Simulation summary

Compound & System & Functional & Remark & Rh-O separation at the saddle point for the dissociating bond [Å] & Imaginary frequency of the transition state (magnitude, rigid slab) [cm⁻¹] & q$_{Bader}$(ads) at the TS [e] & ΔZPE‡ (forward) [eV] \\
\hline
reaction Rh(acac)(cod)* → Rh(cod)* + acac* on Rh(111) precovered with 5.7 CO per nm² & 1.57 nm² cell, acac: acetylacetonate, cod: 1,5-cyclooctadiene & rev-vdW-DF2 & DFT didn't follow the whole path & 2.69 & 47 & 0.30 & -0.03 \\